Computed values

| crystal | system | functional | remark | E(+2/+1) − EV, with EV of Si [eV] |
|---|---|---|---|---|
| V_Si near the SiO2/Si(110) interface | 6.7 Å into the Si from interface 1, Si coordination 4 | TASK | one site in one model; one charge is only metastable; a nearby site is lower; a lower state of another sort isn't counted; the same calculation in HSE06 missed its lab check | -0.47 |